First-principles data

r²SCAN gives BaPtZn$_2$Si in #107 (on the lattice of BaPtZn2Ge) a resistivity times mean free path, ρλ (along c) of 16.70 10⁻¹⁶ Ω m². r2SCAN+SOC predicts that InGaNBi in #31 has an energy of formation of 0.14 eV per atom. PET-OMat-S (machine-learned potential) gives Sc$_2$AsPSe$_6$Te$_2$ in #1 a volume of 29.8 Å³ per atom. PBEsol+DMFT gives CaTiNbIr$_2$ in #119 a largest lasting moment of a d shell in the paramagnet of 0.121 μB, a largest instantaneous moment of a d shell of 1.743 μB and a mass enhancement of the quasiparticles of 1.093. Stillinger-Weber (force field) gives Cd$_3$Zn$_3$S$_2$Se$_4$ in #156 a lowest optical phonon at the zone centre (negative if imaginary) of 36.54 cm⁻¹. PBEsol+SOC predicts that FrCsAgAlCl$_6$ in #216 has a mean electron mass of 0.30 electron masses. HSE06 predicts that V$_2$MoAu in #123 has an elastic constant C13 of 157.5 GPa, an elastic constant C33 of 307.5 GPa, an elastic constant C44 of 67.52 GPa, a Poisson's ratio (Hill average) of 0.377, a longitudinal speed of sound in a polycrystal of 5.114 km/s and a transverse speed of sound in a polycrystal of 2.272 km/s. PET-OMat-S (machine-learned potential) predicts that AlNbO4 in C2/c has a shear modulus (Hill average) of 57.15 GPa, a Young's modulus (Hill average) of 157.0 GPa, a Poisson's ratio (Hill average) of 0.374, a longitudinal speed of sound in a polycrystal of 7.468 km/s, a transverse speed of sound in a polycrystal of 3.354 km/s and an elastic Debye temperature of 522.5 K.